crystal  space group  system  theory  heat of formation [eV atom⁻¹]
Ge0.743Sr0.257Te  Fm-3m  random alloy  r2SCAN+rVV10  -0.48